DFT results

di-sec-butylamine adsorbed on α-cristobalite SiO2(101) with 4.9 single silanols per nm² (coverage 0.61 × 10¹⁴ cm⁻², molecular state) was studied in r²SCAN+rVV10, where its closest H···N hydrogen-bonding contact, surface O-H as donor equals 1.49 Å and its maximum adsorption-induced C–N bond length change equals 0.017 Å.
phenol adsorbed on Si(100)-(2×1), with one OH and one H on each dimer, and every OH on the same side of the row (coverage 0.85 per nm², intact) was studied in r²SCAN+rVV10, where its min. d(H···O), H-bond with surface O-H as the donor equals 1.73 Å and its maximum adsorption-induced O–H bond length change equals 0.020 Å.
Within r²SCAN+rVV10, Co(CO)3(NO) on amorphous Al2O3 with 7.2 OH/nm² (coverage 0.90 × 10¹⁴ cm⁻², molecular state) (remark: one small patch, and a learned potential made the glass; the surface is metastable, as it has a lower form) is found to have a min. d(H···O), H-bond with surface O-H as the donor of 1.97 Å and a maximum adsorption-induced Co–C bond length change of -0.017 Å.
Within r²SCAN+rVV10, NMe3 adsorbed on β-Si3N4(0001) with 6.0 NH2 and 6.0 NH per nm² (coverage 0.67 × 10¹⁴ cm⁻², molecular state) is found to have a min. d(H···N), H-bond with surface N-H as the donor of 2.23 Å.